1. CdPbTe$_2$ (R3m, #160), sheet, layer number N = 1: DFT (LDA) cleavage energy 0.23 J/m²